compound, symmetry, case, theory, remark, result
AlInMgO4, R3m, "neutral magnesium vacancy, 28 atoms per supercell", PBEsol, -, net spin magnetization integrated over the cell 2 Bohr magnetons; highest spin magnetic moment among all atomic sites 0.330 Bohr magnetons
GeN8Si5, Pm, "oxygen-on-nitrogen substitution (site 3 of 8), sublattice concentration 1/16", revPBE+D3(BJ), -, net spin magnetization integrated over the cell 1 Bohr magnetons; highest spin magnetic moment among all atomic sites 0.683 Bohr magnetons
BrIKRb, P4/mmm, "neutral iodine vacancy, 32 atoms per supercell", PBE, -, net spin magnetization integrated over the cell 1 Bohr magnetons; highest spin magnetic moment among all atomic sites 0.019 Bohr magnetons
AlLiS2, P3m1, "neutral lithium vacancy, 36 atoms per supercell", PBE, -, net spin magnetization integrated over the cell 1 Bohr magnetons; highest spin magnetic moment among all atomic sites 0.134 Bohr magnetons
Ge3Si, P3m1, "neutral germanium vacancy (site 4 of 9), 36 atoms per supercell", r2SCAN, "doubtful: the moment doesn't fit the electron count, so bands are partly filled on this k-mesh", net spin magnetization integrated over the cell 0.600 Bohr magnetons; highest spin magnetic moment among all atomic sites 0.183 Bohr magnetons
monoclinic AlGaO3, -, "zinc-on-aluminum substitution, Zn doping level: 16.7%", PBE, -, net spin magnetization integrated over the cell 1 Bohr magnetons; highest spin magnetic moment among all atomic sites 0.166 Bohr magnetons
Mo3S5Se, -, "bromine-on-sulfur substitution (site 1 of 3) in a sheet, Br doping level: 20%", PBEsol, doubtful, net spin magnetization integrated over the cell 0.440 Bohr magnetons; highest spin magnetic moment among all atomic sites 0.093 Bohr magnetons
Br3Cl3Rb2Sn, Fmm2, "neutral interstitial chlorine, 36 atoms per supercell", PBE, -, net spin magnetization integrated over the cell 1 Bohr magnetons; highest spin magnetic moment among all atomic sites 0.419 Bohr magnetons
CrF3, R-3c, "neutral Cr interstitial, 32-atom cell", BLYP, -, net spin magnetization integrated over the cell 30 Bohr magnetons; highest spin magnetic moment among all atomic sites 3.688 Bohr magnetons
AlAs3In2, P3m1, "germanium-on-arsenic substitution (site 5 of 6), sublattice concentration 1/24", r2SCAN+rVV10, "doubtful: the moment doesn't fit the electron count, so bands are partly filled on this k-mesh", net spin magnetization integrated over the cell 0.556 Bohr magnetons; highest spin magnetic moment among all atomic sites 0.088 Bohr magnetons
γ-Ni, -, "substitutional zinc, sublattice concentration 1/27", PBE, doubtful, net spin magnetization integrated over the cell 15.46 Bohr magnetons
MoO6W, P4cc, "nitrogen-on-oxygen substitution (next to 1 W), sublattice concentration 1/24", PBE, -, net spin magnetization integrated over the cell 1 Bohr magnetons; highest spin magnetic moment among all atomic sites 0.441 Bohr magnetons
GaScAl2O6, R3, "neutral Al vacancy (site 1 of 2), 40-atom cell", PBE, -, net spin magnetization integrated over the cell 3.001 Bohr magnetons; highest spin magnetic moment among all atomic sites 0.328 Bohr magnetons
O8ScTa2Y, P2, "fluorine-on-oxygen substitution (next to 2 Ta and 1 Y), F doping level: 6.25%", r2SCAN+D3(BJ)-ATM, -, net spin magnetization integrated over the cell 1 Bohr magnetons; highest spin magnetic moment among all atomic sites 0.269 Bohr magnetons
O2W, -, "phosphorus-on-oxygen substitution in a sheet, P doping level: 4.17%", HSE06, doubtful, net spin magnetization integrated over the cell 0.499 Bohr magnetons; highest spin magnetic moment among all atomic sites 0.034 Bohr magnetons
ScAl3N4, Pmm2, "Sn substituting for Al (site 2 of 2), 1 in 12", r2SCAN, doubtful, net spin magnetization integrated over the cell 0.111 Bohr magnetons; highest spin magnetic moment among all atomic sites 0.009 Bohr magnetons
InPS4, I-4, "neutral indium vacancy, 30 atoms per supercell", PBEsol+D3(BJ), -, net spin magnetization integrated over the cell 1 Bohr magnetons; highest spin magnetic moment among all atomic sites 0.353 Bohr magnetons
cobalt blue (Al2CoO4), -, "copper-on-cobalt substitution, sublattice concentration 1/8", r2SCAN+rVV10, "doubtful: the moment doesn't fit the electron count, so bands are partly filled on this k-mesh", net spin magnetization integrated over the cell 2.292 Bohr magnetons; highest spin magnetic moment among all atomic sites 2.470 Bohr magnetons
AlCu2InO4, P-3m1, "magnesium-on-copper substitution, sublattice concentration 1/8", PBEsol, doubtful, net spin magnetization integrated over the cell 0.125 Bohr magnetons; highest spin magnetic moment among all atomic sites 0.005 Bohr magnetons
Cu2WP2Cl2, -, "Ta substituting for W in a sheet, 1 in 4", r2SCAN, -, net spin magnetization integrated over the cell 1 Bohr magnetons; highest spin magnetic moment among all atomic sites 0.160 Bohr magnetons
HgSeTeZn, R3m, "silver-on-zinc substitution, sublattice concentration 1/7", HSE06, doubtful, net spin magnetization integrated over the cell 3 Bohr magnetons
Na5O6Re, C2/m, "neutral sodium vacancy (site 3 of 3), 36 atoms per supercell", AM05, -, net spin magnetization integrated over the cell 1 Bohr magnetons; highest spin magnetic moment among all atomic sites 0.188 Bohr magnetons
Cl4I2Li3Na3, P2/m, "neutral chlorine vacancy (site 1 of 2), 24 atoms per supercell", PBEsol, -, net spin magnetization integrated over the cell 0.999 Bohr magnetons; highest spin magnetic moment among all atomic sites 0.024 Bohr magnetons
AuBr, -, "Te substituting for Br in a sheet, 25% Te", AM05, "doubtful: the cells may differ in a second way, such as a distortion that only some of them made, so their differences needn't come from the stated change", net spin magnetization integrated over the cell 0.094 Bohr magnetons; highest spin magnetic moment among all atomic sites 0.038 Bohr magnetons
MoS2, -, "Fe substituting for Mo in a sheet, 1 in 12", PBEsol, -, net spin magnetization integrated over the cell 2 Bohr magnetons; highest spin magnetic moment among all atomic sites 1.184 Bohr magnetons
Li8SnO6, R-3, "Pb substituting for Li (3-fold site), 6.25% Pb", PBE, -, net spin magnetization integrated over the cell 1 Bohr magnetons; highest spin magnetic moment among all atomic sites 0.387 Bohr magnetons
GeHfO4, Cmmm, "nitrogen-on-oxygen substitution (next to 1 Ge and 2 Hf), N doping level: 6.25%", PBE, -, net spin magnetization integrated over the cell 1 Bohr magnetons; highest spin magnetic moment among all atomic sites 0.488 Bohr magnetons
CoGeMgO4, Imma, "indium-on-magnesium substitution, sublattice concentration 1/4", PBE, doubtful, net spin magnetization integrated over the cell 0.001 Bohr magnetons; highest spin magnetic moment among all atomic sites 2.472 Bohr magnetons
LiNbO2, P63/mmc, "F substituting for O, 1 in 16", WC, doubtful, net spin magnetization integrated over the cell 0.114 Bohr magnetons; highest spin magnetic moment among all atomic sites 0.016 Bohr magnetons
GeMg2O6Sn, R3, "neutral tin vacancy, 40 atoms per supercell", PBE+D3(BJ), -, net spin magnetization integrated over the cell 4 Bohr magnetons; highest spin magnetic moment among all atomic sites 0.505 Bohr magnetons
GeN4Si2, Cc, "neutral germanium vacancy, 28 atoms per supercell", LAK, -, net spin magnetization integrated over the cell 4 Bohr magnetons; highest spin magnetic moment among all atomic sites 0.564 Bohr magnetons
O2Si, C2, "arsenic-on-oxygen substitution (site 5 of 5), sublattice concentration 1/24", SCAN, -, net spin magnetization integrated over the cell 1 Bohr magnetons; highest spin magnetic moment among all atomic sites 0.394 Bohr magnetons